Cu4Pd8La (space group No. 12), neutral antisite palladium on the copper sublattice, 26-atom cell, μi = μi(pure element) by r2SCAN+SOC (remark: doubtful: it includes the strain energy of another functional's geometry) → formation energy 0.33 eV